Simulation summary

- Rb3CuNi2F9 [C2/m]: r²SCAN+U effective hole mass 2° away from the [10−1] direction 22 m₀, hole eff. mass (b direction) 28 m₀
- Ti4CuSnC2 [P-6m2]: r²SCAN volume-normalized absorption cross section of a small nanosphere in water (400–700 nm) 13 μm²/μm³, volume-normalized absorption cross section of a small nanosphere in water (700–1350 nm) 6.4 μm²/μm³
- EuRuB4 [Pbam]: r²SCAN average net Bader charge per Eu atom 1.46 e, average net Bader charge per Ru atom 0.13 e, average net Bader charge per B atom -0.40 e
- Ca3Th2ZrP6 [C2/m]: r²SCAN principal component of the electric field gradient at the thorium site 6.03 ×10²¹ V/m², quadrupole asymmetry parameter for thorium 0.08, unsigned quadrupole coupling constant (QCC) of Th 454 MHz, highest Th NQR frequency 136 MHz, principal component of the electric field gradient at the zirconium site -0.41 ×10²¹ V/m², quadrupole asymmetry parameter for zirconium 0.90
- Eu3P6O6N8 [P-3]: r²SCAN E(VB) − E(VB−1) in the spin channel of the valence-band maximum 0.04 eV
- VPd5Pt2 [Pbam]: r²SCAN average Bader volume per V atom 9.5 Å³, average Bader volume per Pd atom 14.7 Å³, average Bader volume per Pt atom 17.4 Å³
- Mg2Ru5GaP2 [P4/mbm]: r²SCAN plasma energy 3.88 eV, rms band velocity at the Fermi level 3.96 ×10⁵ m/s, product of resistivity and mean free path 14.7 ×10⁻¹⁶ Ω m², plasma frequency along the direction where it is lowest 3.11 eV, ωp,max 5.08 eV, resistivity–mean free path product along the best axis 8.51 ×10⁻¹⁶ Ω m²
- FrBiCdCl6 [P312]: r²SCAN+rVV10 valence-band separation Ev1 − Ev2 0.43 eV
- La6P3TeSe2 [C2/m]: r²SCAN+rVV10 5d orbital population per La atom (occupied states) 2.0, 4f orbital population per La atom (occupied states) 0.2, barycentre of the filled part of the La 4f band referenced to the Fermi energy -2.37 eV, 3p orbital population per P atom (occupied states) 3.8, barycentre of the filled part of the P 3p band referenced to the Fermi energy -2.61 eV, 5s orbital population per Te atom (occupied states) 1.6
- Ni3Cr2Sb(PO4)6 [R3]: r²SCAN+U average Bader volume per Ni atom 8.4 Å³, average Bader volume per Cr atom 8.8 Å³, average Bader volume per Sb atom 8.8 Å³, average Bader volume per P atom 2.9 Å³, average Bader volume per O atom 14.6 Å³
- CsScBr4 [C2/c]: r²SCAN+rVV10 atomic volume 36.2 Å³/atom
- C14H19NO4 [P2_1]: r²SCAN+rVV10 2p orbital population per C atom (occupied states) 2.8, C 2p-band center vs. VBM (occupied states) -4.14 eV, 1s orbital population per H atom (occupied states) 0.7, H 1s-band center vs. VBM (occupied states) -4.87 eV, 2p orbital population per O atom (occupied states) 4.7, O 2p-band center vs. VBM (occupied states) -3.43 eV